Calculated properties

transition-state theory on rev-vdW-DF2//r2SCAN+rVV10 run on bare (110) face of tungsten, diethyl sulfide adsorbed, cell footprint 1.13 nm² (remark: this method missed its lab check on desorption) finished: activation energy for molecular desorption from the Arrhenius equation at 250 °C = 2.08 eV, log10 of the rate coefficient for molecular desorption in s⁻¹ at 150 °C = -7.4, log10 of the rate coefficient for molecular desorption in s⁻¹ at 250 °C = -2.7, log10 of the rate coefficient for molecular desorption in s⁻¹ at 350 °C = 0.5, log10 of the rate coefficient for molecular desorption in s⁻¹ at 450 °C = 2.8